Formula & Space group & Functional & Effective mass of electrons [m0] \\
\hline
Ga2Si2Se7 & C2/m & HSEsol & 0.42 \\